compound; symmetry; system; method; remark; result
Ru2Al3; I4/mmm; -; RPBE; not checked against measurements; "product of bulk resistivity and electron mean free path for current along a, with constant mean free path 14.1 ×10⁻¹⁶ Ω m²; (ρ₀λ)_c, constant mean free path 32.3 ×10⁻¹⁶ Ω m²; product of bulk resistivity and electron mean free path, averaged over current directions, with constant mean free path 17.3 ×10⁻¹⁶ Ω m²"
TaTe4; P4/mcc; r2SCAN structure; DFT-HSE06; without dispersion, so weakly bound layers or chains may lie too far apart; "product of bulk resistivity and electron mean free path for current along a, with constant mean free path 73.1 ×10⁻¹⁶ Ω m²; (ρ₀λ)_c, constant mean free path 22.7 ×10⁻¹⁶ Ω m²; ρλ product (constant mean free path, from the direction-averaged conductivity) 42.0 ×10⁻¹⁶ Ω m²"